Computed values

When the P_As defect in As2Te3 (P-1, No. 2) (1-in-14 replacement) is calculated with rVV10, the a-axis length is 4.161 Å, the lattice parameter b is 4.163 Å, the c-axis lattice parameter is 10.16 Å, the mean distance between the dopant and its 6 nearest neighbours is 2.990 Å and the volume change per atom is 0.248 %. When the Ni_Ge defect (site 1 of 2) in Y8Ge5Te (I-4, No. 82) (1-in-10 replacement) is calculated with r²SCAN, the a-axis length is 8.879 Å, the c-axis lattice parameter is 8.905 Å, the mean distance between the dopant and its 8 nearest neighbours is 2.980 Å and the volume change per atom is -0.397 %. We ran r²SCAN on LuScB2O6 (R-3, No. 148) and found that its a-axis length is 4.838 Å and its c-axis lattice parameter is 15.72 Å. When SnGe11 (C2, No. 5) is calculated with r²SCAN, the a-axis length is 8.528 Å, the lattice parameter b is 8.570 Å and the c-axis lattice parameter is 7.103 Å. We ran r2SCAN+D3(BJ) on Sc2OS2 (P4/nmm, No. 129) and found that its a-axis length is 3.621 Å, its c-axis lattice parameter is 13.02 Å, its ρ_calc is 3.308 g/cm3, its ⟨dNN⟩ is 2.290 Å and its average distance between Sc and its 4 nearest neighbours is 2.309 Å. When Ge7Si4C3 (Cm, No. 8) is calculated with r²SCAN, the a-axis length is 6.305 Å, the lattice parameter b is 3.640 Å and the c-axis lattice parameter is 21.08 Å. We ran r²SCAN on the Bi_Ti defect in Mg2TiO4 (Pbam, No. 55) (1-in-4 replacement) and found that its a-axis length is 5.123 Å, its lattice parameter b is 9.722 Å, its c-axis lattice parameter is 3.020 Å, its mean distance between the dopant and its 6 nearest neighbours is 2.186 Å and its volume change per atom is 5.411 %. We ran r²SCAN on Ti3AlCN MAX phase (P-3m1, No. 164) and found that its a-axis length is 3.038 Å and its c-axis lattice parameter is 18.49 Å. We ran r²SCAN on Ge5Si (P21, No. 4) and found that its a-axis length is 3.966 Å, its lattice parameter b is 6.549 Å and its c-axis lattice parameter is 10.48 Å. When Ag substituting for Cu (site 1 of 2) in Cu4Ga3AlO8 (P2/m) (1 in 8) is calculated with r²SCAN, the a-axis length is 5.096 Å, the lattice parameter b is 2.938 Å, the c-axis lattice parameter is 11.52 Å, the mean distance between the dopant and its 2 nearest neighbours is 2.024 Å and the volume change per atom is 1.285 %. We ran r²SCAN on the Si_Sb defect (site 3 of 3) in GaBPSb (Cm, No. 8) (1-in-6 replacement) and found that its a-axis length is 19.46 Å, its lattice parameter b is 3.668 Å, its c-axis lattice parameter is 6.572 Å, its mean distance between the dopant and its 3 nearest neighbours is 2.094 Å and its volume change per atom is -3.209 %. When TiNi2Cu (P4/mmm) is calculated with r²SCAN, the a-axis length is 3.040 Å and the c-axis lattice parameter is 5.195 Å. When the Pb_Ga defect in NaCl-type GaN (1-in-27 replacement) is calculated with r²SCAN, the a-axis length is 4.257 Å, the mean distance between the dopant and its 6 nearest neighbours is 2.246 Å and the volume change per atom is 2.881 %. We ran r²SCAN on HfAlC2 (P4/mmm) and found that its a-axis length is 3.200 Å and its c-axis lattice parameter is 4.462 Å. When the Ti_V defect (site 1 of 2) in Ta3NbV2C6 (P4mm, No. 99) (1-in-8 replacement) is calculated with r²SCAN, the a-axis length is 3.111 Å, the c-axis lattice parameter is 13.11 Å, the mean distance between the dopant and its 6 nearest neighbours is 2.184 Å and the volume change per atom is 0.449 %. We ran HSE on the Nb_Hf defect (site 3 of 3) in Hf3TiO8 (Pm, No. 6) (1-in-12 replacement) and found that its a-axis length is 5.528 Å, its lattice parameter b is 3.282 Å, its c-axis lattice parameter is 6.397 Å, its mean distance between the dopant and its 9 nearest neighbours is 2.157 Å and its volume change per atom is -0.256 %. We ran r²SCAN on the As_Se defect (site 2 of 3) in Cd3ZnSSe3 (P3m1, No. 156) (1-in-12 replacement) and found that its a-axis length is 4.169 Å, its c-axis lattice parameter is 14.00 Å, its mean distance between the dopant and its 4 nearest neighbours is 2.586 Å and its volume change per atom is -0.366 %. When the Sn_Ir defect in A15 Cr3Ir (12.5% Sn substitution) is calculated with r²SCAN, the a-axis length is 4.633 Å, the mean distance between the dopant and its 12 nearest neighbours is 2.665 Å and the volume change per atom is 1.459 %. When the Ag_Cu defect in Cu2ZnSiS3Se (Cm, No. 8) (1-in-8 replacement) is calculated with r²SCAN, the a-axis length is 7.549 Å, the lattice parameter b is 7.468 Å, the c-axis lattice parameter is 6.560 Å, the mean distance between the dopant and its 4 nearest neighbours is 2.505 Å and the volume change per atom is 1.823 %. When the Pb_Ca defect in orthorhombic perovskite CaZrO3 (1-in-8 replacement) is calculated with HSE, the a-axis length is 5.772 Å, the lattice parameter b is 8.036 Å, the c-axis lattice parameter is 5.608 Å, the mean distance between the dopant and its 8 nearest neighbours is 2.700 Å and the volume change per atom is 1.248 %. When Ga substituting for Zn in Ba2ZnAs2 (C2/c) (1 in 6) is calculated with GGA-PBEsol, the a-axis length is 9.430 Å, the lattice parameter b is 13.33 Å, the c-axis lattice parameter is 6.517 Å, the mean distance between the dopant and its 4 nearest neighbours is 2.565 Å and the volume change per atom is -0.016 %. When Co2CuAl2 (R-3m, No. 166) is calculated with r²SCAN, the a-axis length is 2.673 Å and the c-axis lattice parameter is 30.60 Å. We ran r²SCAN on the Ga_Si defect (4-fold site) in Ge2SiN4 (R3m, No. 160) (1-in-4 replacement) and found that its a-axis length is 5.736 Å, its c-axis lattice parameter is 14.11 Å, its mean distance between the dopant and its 4 nearest neighbours is 1.930 Å and its volume change per atom is 2.255 %. We ran r²SCAN on Sb substituting for Se (next to 6 Ge) in Sn2Ge5Se2Te5 (Cm) (1 in 6) and found that its a-axis length is 7.798 Å, its lattice parameter b is 4.157 Å, its c-axis lattice parameter is 24.64 Å, its mean distance between the dopant and its 6 nearest neighbours is 2.930 Å and its volume change per atom is 0.128 %. We ran r²SCAN on Ca5Pb3 (P63/mcm, No. 193) and found that its a-axis length is 9.421 Å and its c-axis lattice parameter is 6.901 Å. We ran r²SCAN on RaPdO3 (P63mc) and found that its a-axis length is 5.857 Å and its c-axis lattice parameter is 5.324 Å. We ran r²SCAN on Hf2In4Ga (P4/mbm, No. 127) and found that its a-axis length is 10.11 Å and its c-axis lattice parameter is 3.041 Å. When Zr3Ni4Si2 (P-62m, No. 189) is calculated with r²SCAN, the a-axis length is 6.326 Å, the c-axis lattice parameter is 3.825 Å, the ρ_calc is 7.073 g/cm3, the ⟨dNN⟩ is 2.456 Å and the shortest interatomic distance is 2.438 Å. We ran r²SCAN on the W_As defect in Ag3AsSe4 (Pmn21, No. 31) (1-in-4 replacement) and found that its a-axis length is 8.252 Å, its lattice parameter b is 7.282 Å, its c-axis lattice parameter is 6.963 Å, its mean distance between the dopant and its 4 nearest neighbours is 2.343 Å and its volume change per atom is 3.294 %. We ran r²SCAN on the Ni_V defect in VN (I41md, No. 109) (1-in-18 replacement) and found that its a-axis length is 2.672 Å, its c-axis lattice parameter is 9.508 Å, its mean distance between the dopant and its 6 nearest neighbours is 2.143 Å and its volume change per atom is 0.116 %. We ran GGA-PBEsol on the Cd_Al defect in Fe3GaAl (R-3m, No. 166) (16.7% Cd substitution) and found that its a-axis length is 4.980 Å, its c-axis lattice parameter is 18.24 Å, its mean distance between the dopant and its 9 nearest neighbours is 2.708 Å and its volume change per atom is 1.025 %. We ran r²SCAN on Hf substituting for Y in Y4SiSb2 (I-42d) (1 in 16) and found that its a-axis length is 8.927 Å, its c-axis lattice parameter is 9.230 Å, its mean distance between the dopant and its 9 nearest neighbours is 3.195 Å and its volume change per atom is -1.528 %.